At the HSE06@PBE level, LiC (Immm) shows a computed band gap of 4.5 eV.

According to DFT-r2SCAN, HfTi3O8 (C2/m) has a computed band gap of 2.3 eV.

According to DFT-PBEsol, AgNi (P4/mmm) (-1.2% uniaxial strain along [001]) has a computed band gap of 0.0 eV.

At the PBE0@PBE level, LaLuO3 (P3m1) shows a computed band gap of 6.7 eV. Experiment gives LaLuO3 (perovskite, Pnma) an optical gap of 5.6 eV.

At the DFT (LDA) level, RbAgAu6S4 (Cm) (uniaxially strained by -1% along [010]) shows a computed band gap of 0.9 eV.

According to HSE06@PBE, InGaAl2N4 (Pm) ((010) in-plane biaxial strain of +2.25%, no out-of-plane cell relaxation) has a computed band gap of 2.5 eV.

According to DFT-PBEsol, W4MoN5 (Amm2) (uniaxially strained by +2% along [010]) has a computed band gap of 0.0 eV.

At the DFT-r2SCAN level, SrIn2Si2 (I4/mmm) shows a computed band gap of 0.0 eV.

At the DFT-r2SCAN level, ZrSiS4 (R-3m) shows a computed band gap of 0.0 eV.

At the DFT-r2SCAN level, SrNb2C2 (P2/m) (+1% biaxial strain in the (010) plane) shows a computed band gap of 0.0 eV.

According to DFT-PBE, Ga5AlP2As4 (R3) (at p = 6 GPa) has a computed band gap of 1.0 eV.

According to PBEsol+U, PbAl2SnO6 (P4/mmm) (in the PbRu2SnO6 lattice) has a computed band gap of 0.0 eV.

According to DFT-PBE, a sheet of PdPtSe2S2 (+0.75% uniaxial strain along a shortest lattice vector) has a computed band gap of 1.1 eV.

According to DFT-r2SCAN, a sheet of TaRe2S5Se has a computed band gap of 0.0 eV.

According to DFT-PBEsol, Ge4STeSe2 (Pm) has a computed band gap of 0.7 eV.

According to DFT-PBE, YSc2InN4 (P4mm) ((001)-plane biaxial strain: -0.75%) has a computed band gap of 0.4 eV.